Q: What does PBEsol give for MgCdGe2P4 (I-4)?
A: The ε(0) is 13.3.

Task: estimate the PBEsol result for cubic perovskite KBiO3.
Answer: cell parameter a 4.212 Å, calculated density 6.581 g/cm^3, nearest-neighbor distance averaged over all atoms 2.280 Å and average distance between K and its 12 nearest neighbours 2.978 Å
In the lab, KBiO3 (Pm-3m) shows a = 4.229 Å (cubic perovskite, high-pressure synthesised).

Task: estimate the PET-OMat-S (machine-learned potential) result for intermetallic RhCo(10-10) surface (R-3m) (6.1 Å slab).
Answer: γ_surf 2.24 J/m²

Q: What does r2SCAN give for a (0001)-oriented surface of scandium indium oxide ScInO3 (R-3) (14.2 Å slab)?
A: The valence band maximum below the vacuum level is 6.35 eV.

Q: What does PBE give for a (110)-oriented surface of ruthenium nickel silicide RuNi2Si6 (Immm) (12.7 Å slab)?
A: The electronic density of states near the Fermi level (within about 0.2 eV) is 0.290 states/eV per atom.

Q: What does MACE-MPA-0 (machine-learned potential) give for In4As3P (P-43m)?
A: The volume is 28.9 Å^3/atom.

Task: estimate the LDA result for the zirconium titanium nitride ZrTi3N4 (C2/m) (remark: doubtful: it includes the strain energy of another functional's geometry).
Answer: E_form -2.20 eV atom⁻¹

Task: estimate the HSEsol result for B_As^× (site 1 of 3) in AlBAs2 (I212121) (supercell size: 32 atoms).
Answer: theoretical HOMO-LUMO gap 0.000 eV